First-principles data

| Formula | Symmetry | System | Method | Remark | Result |
|---|---|---|---|---|---|
| monoclinic HfO₂ | P2₁/c | (Lu(Hf) + S(O)) complex, charge-state-specific ground-state geometry | HSE | not checked against measurements | relaxation volume (charge +1, Fermi level at the valence band top) 14.2 Å³; relaxation volume (charge +1, Fermi level at the conduction band bottom) 14.2 Å³; slope of the formation energy with tensile biaxial strain in the (001) plane (charge +1, Fermi level at the valence band top) -261 meV/%; slope of the formation energy with tensile strain under uniaxial stress along [100] (charge +1, Fermi level at the valence band top) -149 meV/% |
| zinc-blende InP | - | Pdᵢ, at the energy minimum of the migration path | GGA-PBEsol | the same calculation in r2SCAN missed its lab check | relaxation volume (charge 0) 7.3 Å³ |
| CuAu-I ordered InGaAs2 | P-4m2 | Sn on In's site next to a vacancy of In, an ordered alloy, in its lowest form at each charge | HSE | the spin is unsure; not checked against measurements | relaxation volume (charge 0) -21.5 Å³; slope of the formation energy with tensile biaxial strain in the (001) plane (charge 0) 153 meV/%; slope of the formation energy with tensile strain under uniaxial stress along [100] of the tetragonal cell (charge 0, minimum over orientations) 51 meV/%; slope of the formation energy with tensile strain under uniaxial stress along [100] of the tetragonal cell (charge 0, maximum over orientations) 100 meV/% |
| α-GaN | - | (Cd(Ga) + O(N)) complex, charge-state-specific ground-state geometry | DD-r2SCAN | not checked against measurements | relaxation volume (charge 0) 7.9 Å³; slope of the formation energy with tensile biaxial strain in the (001) plane (charge 0) -162 meV/%; slope of the formation energy with tensile strain under uniaxial stress along [100] (charge 0, minimum over orientations) -55 meV/%; slope of the formation energy with tensile strain under uniaxial stress along [100] (charge 0, maximum over orientations) -53 meV/% |
| alpha-Al₂O₃ | R3̄c | (C(O) + Ga(Al)) complex, charge-state-specific ground-state geometry | r²SCAN | not checked against measurements | relaxation volume (charge 0) 8.2 Å³ |
| diamond cubic Si | Fd3̄m | (S(Si) + Cᵢ) complex, charge-state-specific ground-state geometry | r²SCAN | - | relaxation volume (charge +1, Fermi level at the valence band top) 6.3 Å³; relaxation volume (charge +1, Fermi level at the conduction band bottom) 3.4 Å³; slope of the formation energy with tensile biaxial strain in the (001) plane (charge +1, Fermi level at the valence band top, minimum over orientations) -139 meV/%; slope of the formation energy with tensile biaxial strain in the (001) plane (charge +1, Fermi level at the valence band top, maximum over orientations) 134 meV/%; slope of the formation energy with tensile strain under uniaxial stress along [110] (charge +1, Fermi level at the valence band top, minimum over orientations) -76 meV/%; slope of the formation energy with tensile strain under uniaxial stress along [110] (charge +1, Fermi level at the valence band top, maximum over orientations) 86 meV/% |
| 4H-SiC | - | (Sc(Si) + Oᵢ) complex, charge-state-specific ground-state geometry | r²SCAN | not checked against measurements | relaxation volume (charge -1, Fermi level at the valence band top) 19.2 Å³; relaxation volume (charge -1, Fermi level at the conduction band bottom) 18.8 Å³; slope of the formation energy with tensile biaxial strain in the (001) plane (charge -1, Fermi level at the valence band top) -646 meV/%; slope of the formation energy with tensile strain under uniaxial stress along [100] (charge -1, Fermi level at the valence band top, minimum over orientations) -321 meV/%; slope of the formation energy with tensile strain under uniaxial stress along [100] (charge -1, Fermi level at the valence band top, maximum over orientations) -134 meV/% |
| cubic Sc2O3 | Ia-3 | Mg on Sc's site next to a vacancy of O, in its lowest form at each charge | DD-r2SCAN | not checked against measurements | relaxation volume (charge -1, Fermi level at the valence band top) -0.8 Å³; relaxation volume (charge -1, Fermi level at the conduction band bottom) -2.1 Å³; slope of the formation energy with tensile biaxial strain in the (001) plane (charge -1, Fermi level at the valence band top, minimum over orientations) 2 meV/%; slope of the formation energy with tensile biaxial strain in the (001) plane (charge -1, Fermi level at the valence band top, maximum over orientations) 22 meV/%; slope of the formation energy with tensile strain under uniaxial stress along [110] (charge -1, Fermi level at the valence band top, minimum over orientations) -4 meV/%; slope of the formation energy with tensile strain under uniaxial stress along [110] (charge -1, Fermi level at the valence band top, maximum over orientations) 16 meV/% |
| B4 ZnO | - | (Ag(Zn) + S(O)) complex, charge-state-specific ground-state geometry | DD-r2SCAN | not checked against measurements | relaxation volume (charge 0) 17.2 Å³; slope of the formation energy with tensile biaxial strain in the (001) plane (charge 0) -256 meV/%; slope of the formation energy with tensile strain under uniaxial stress along [100] (charge 0) -70 meV/% |
| β-Ga2O3 | C2/m | In on Ga's site next to a vacancy of O, in its lowest form at each charge | r²SCAN | not checked against measurements | relaxation volume (charge 0) 3.3 Å³; slope of the formation energy with tensile biaxial strain in the (001) plane (charge 0) -6 meV/%; slope of the formation energy with tensile strain under uniaxial stress along [100] (charge 0) -40 meV/% |
| ordered Hf₀.₅Zr₀.₅O₂ | Pc | (Mg(Hf) + Ta(Hf)) complex, ordered alloy, lowest-energy configuration for each charge state | DD-r2SCAN | not checked against measurements | relaxation volume (charge 0) -2.3 Å³ |
| zinc-blende AlAs | - | (V(Al) + Hᵢ) complex, charge-state-specific ground-state geometry | HSE | the spin is unsure; not checked against measurements | relaxation volume (charge 0) -1.3 Å³; slope of the formation energy with tensile biaxial strain in the (001) plane (charge 0) 7 meV/%; slope of the formation energy with tensile strain under uniaxial stress along [110] (charge 0, minimum over orientations) -13 meV/%; slope of the formation energy with tensile strain under uniaxial stress along [110] (charge 0, maximum over orientations) 20 meV/% |
| cuprite Cu₂O | - | (V(O) + Hᵢ) complex, charge-state-specific ground-state geometry | HSE | not checked against measurements | relaxation volume (charge -1, Fermi level at the valence band top) -15.4 Å³; relaxation volume (charge -1, Fermi level at the conduction band bottom) -19.2 Å³; slope of the formation energy with tensile biaxial strain in the (001) plane (charge -1, Fermi level at the valence band top, minimum over orientations) 20 meV/%; slope of the formation energy with tensile biaxial strain in the (001) plane (charge -1, Fermi level at the valence band top, maximum over orientations) 58 meV/%; slope of the formation energy with tensile strain under uniaxial stress along [110] (charge -1, Fermi level at the valence band top, minimum over orientations) 7 meV/%; slope of the formation energy with tensile strain under uniaxial stress along [110] (charge -1, Fermi level at the valence band top, maximum over orientations) 30 meV/% |
| rutile SnO2 | P42/mnm | In on Sn's site next to Sb on Sn's site, in its lowest form at each charge | HSEsol | not checked against measurements | relaxation volume (charge +1, Fermi level at the valence band top) 2.0 Å³; relaxation volume (charge +1, Fermi level at the conduction band bottom) 10.6 Å³ |
| cubic HfC | Fm3̄m | bound Cl–vacancy pair, with the vacancy on the Hf site,, Cl coordinated by 5 Hf and 5 C, host C displaced from the lattice sites | r²SCAN | rough, from a coarse k-mesh | relaxation volume 9.0 Å³ |
| TiSi2 | Cmcm | C trapped at a vacancy of Si, the lowest of the inequivalent Si sites, C next to 2 Si and 2 Ti | r²SCAN | rough, from a coarse k-mesh | relaxation volume -8.7 Å³ |